Computed values

1. hafnium nitride (HfN) (space group P6₃/mmc, no. 194), [0001] axis strained uniaxially by -0.8%: PET-MAD-S 1.6 (machine-learned potential) (remark: without LO-TO splitting) highest optical phonon frequency at Γ 644 cm^-1